Simulation summary

1. Mg<sub>5</sub>ZnO<sub>6</sub> (C2/m), (100) surface, 19.0 Å thick layer: MACE-MPA-0 (machine-learned potential) surface energy 0.7 J/m²
2. RhCo (P63/mmc), (10-10) surface, 6.8 Å film: WC (remark: doubtful: it includes the strain energy of another functional's geometry) surface energy 2.5 J/m²
3. SrSnP (P4/nmm), (100) surface, 6.5 Å film: DFT-PBEsol surface energy 0.7 J/m²
4. PtNiSi (I-4m2), (100) surface, 9.7 Å thick layer: DFT-r2SCAN (remark: doubtful: it includes the strain energy of another functional's geometry) surface energy 1.6 J/m²
5. zinc-blende InN, (110) surface, 10.7 Å thick layer: DFT-PBE surface energy 1.3 J/m²
6. BAl<sub>2</sub>P<sub>2</sub>As (Imm2), (100) surface, 3.7 Å thick layer: DFT-PBEsol surface energy 0.8 J/m²
7. PtPdSi2 (P21/m), (010) surface, 7.2 Å film: PET-OMAD-S (machine-learned potential) surface energy 1.6 J/m²
8. cubic GaN, (110) surface, 9.6 Å thick layer: MACE-MPA-0 (machine-learned potential) surface energy 1.5 J/m²
9. AuBiTe<sub>4</sub> (P2/m), (100) surface, 5.9 Å thick layer: PET-MAD-S 1.6 (machine-learned potential) surface energy 0.4 J/m²
10. IrCo4 (C2/m), (100) surface, 10.9 Å film: SevenNet-l3i5 (machine-learned potential) surface energy 2.5 J/m²
11. YSc2In2N5 (C2/m), (100) surface, 4.7 Å film: DFT-r2SCAN surface energy 2.4 J/m²
12. Au (Fm-3m), (001) surface, 4.2 Å thick layer: CHGNet 0.3.0 (machine-learned potential) surface energy 0.4 J/m²; vs measured: Au (fcc, Fm-3m): mean surface energy 1.4 J/m² (solid surface tension)
13. ordered Cd<sub>0.6</sub>Zn<sub>0.4</sub>S<sub>0.6</sub>Se<sub>0.4</sub> (R3m), (11-20) surface, 8.1 Å thick layer: Stillinger-Weber (force field) surface energy 0.9 J/m²
14. LaScTe (P4/nmm), (100) surface, 8.9 Å thick layer: DFT-r2SCAN surface energy 0.9 J/m²
15. CoCrSi<sub>2</sub> (P2<sub>1</sub>), (001) surface, 9.0 Å thick layer: DFT-r2SCAN (remark: doubtful: it includes the strain energy of another functional's geometry) surface energy 1.9 J/m²
16. wurtzite-derived MgGeN<sub>2</sub>, (010) surface, 16.6 Å thick layer: DFT-PBE (remark: doubtful: it includes the strain energy of another functional's geometry) surface energy 1.7 J/m²